Simulation summary

trigonal GaAl3N2P2 (No. 156) | PET-OMat-S (machine-learned potential) | polycrystalline shear modulus in the Voigt-Reuss-Hill approximation 51.91 GPa | Hill Young's modulus EH 133.6 GPa | C11 163.0 GPa | C12 58.07 GPa | C13 71.72 GPa | C33 225.6 GPa
triclinic Rb2I2BrCl (No. 2), 2:2 superlattice | r2SCAN+D3(BJ) | harmonic average of the effective mass of holes over crystal directions 2.369 mₑ
trigonal MgRh2O6 (No. 162) | GGA-PBEsol | density ρ 5.701 g/cm3 | avg. NN distance rNN 1.957 Å | lattice constant a 5.025 Å | length of lattice vector c 4.344 Å | average nearest-neighbor distance at the 6-coordinate Mg site 2.096 Å
monoclinic Zn2Sn2P3As (No. 5) | LDA | volume per atom 22 Å^3/atom
In5P4Sb (I-4) | PBEsol+D3(BJ) | electron effective mass 0.04 mₑ
monoclinic SnPbGe2CSi3 (No. 6) | HSE06 (remark: doubtful) | density of states within about 0.4 eV of the Fermi energy 0.212 states/eV per atom
tetragonal GaAl2Sb3 (No. 119) | PET-OMat-S (machine-learned potential) (remark: without LO-TO splitting) | highest optical phonon frequency at Γ 329 cm-1
monoclinic Pt2ZrTiS4Se4 (No. 12) | SevenNet-0+D3(BJ) (machine-learned potential) | polycrystalline shear modulus in the Voigt-Reuss-Hill approximation 16.49 GPa | Hill Young's modulus EH 45.02 GPa | Poisson's ratio (Hill) 0.365
Mg2Zn3S5 (Imm2) | GGA-PBEsol | calculated E_gap 2.4 eV
rhombohedral Cs2AuBr (No. 166) | GGA-PBEsol | polycrystalline shear modulus in the Voigt-Reuss-Hill approximation 5.12 GPa | Hill Young's modulus EH 13.33 GPa | C11 17.63 GPa | C12 6.15 GPa | C13 9.46 GPa
monoclinic Ca2InSbO6 (No. 12) | GGA-PBEsol (remark: without LO-TO splitting) | highest optical phonon frequency at Γ 714 cm-1
L12 NbZn3 | N12 | E_form -0.2 eV atom⁻¹
orthorhombic Si4GeSn3 (No. 25) | GFN1-xTB (tight binding) | volume per atom 26 Å^3/atom
monoclinic Cd2HgSeTeS (No. 5) | r2SCAN+D3(BJ) | harmonic average of the effective mass of holes over crystal directions 0.179 mₑ | ΔE_mix vs. Imm2 Cd2HgSeTe2 and Imm2 Cd2HgSeS2 6.470 meV/atom
orthorhombic HfV2C2 (No. 71) | r2SCAN+SOC | E_form -0.8 eV atom⁻¹
triclinic In2AlGaS6 (No. 1) | PBEsol+D3(BJ) (remark: doubtful) | harmonic average of the effective mass of holes over crystal directions 0.553 mₑ